Calculated properties

Task: estimate the r2SCAN result for thorium protactinium carbide (Th3PaC4) (Fmm2).
Answer: shear modulus 69 GPa and Young's modulus 178 GPa

Task: estimate the r2SCAN+rVV10 result for TiNb3Te3I5 (R3m).
Answer: shear modulus 27 GPa and Young's modulus 67 GPa

Task: estimate the r2SCAN result for NaNbSiO5 (P21/c).
Answer: shear modulus 54 GPa and Young's modulus 136 GPa

Q: What does r2SCAN+rVV10 give for Bi2SiTeO8 (P-1)?
A: The shear modulus is 85 GPa and the Young's modulus is 212 GPa.

Task: estimate the r2SCAN result for intermetallic LiMgCuGa (F-43m).
Answer: shear modulus 46 GPa and Young's modulus 113 GPa

Task: estimate the r2SCAN result for sodium dysprosium manganese boride (NaDy3Mn4B16) (Pm).
Answer: shear modulus 190 GPa and Young's modulus 429 GPa

Q: What does r2SCAN give for cadmium indium tin phosphide (CdIn2SnP4) (I-4)?
A: The shear modulus is 33 GPa and the Young's modulus is 85 GPa.

Task: estimate the r2SCAN+rVV10 result for barium beryllium arsenide (BaBe2As2) (I4/mmm).
Answer: shear modulus 44 GPa and Young's modulus 108 GPa